Computed values

Formula; Space group; Functional; Result
tetragonal In2Ga5P7; I-4m2, tetragonal; DFT-PBEsol; "directionally averaged hole effective mass (harmonic mean) 0.194 m0; GH 45.12 GPa; Hill-averaged Young's modulus 113.7 GPa; c11 147.1 GPa; c12 30.21 GPa"
cubic NbIrPb; F-43m, cubic; r²SCAN+SOC; directionally averaged hole effective mass (harmonic mean) 0.351 m0
tetragonal Mg2CuAlSe4; I-42m, tetragonal; DFT-PBEsol; "directionally averaged hole effective mass (harmonic mean) 0.597 m0; GH 19.60 GPa; Hill-averaged Young's modulus 52.85 GPa; c11 72.90 GPa; c12 50.15 GPa"
cubic LiZrPdGa; F-43m, cubic; mTASK; directionally averaged hole effective mass (harmonic mean) 0.570 m0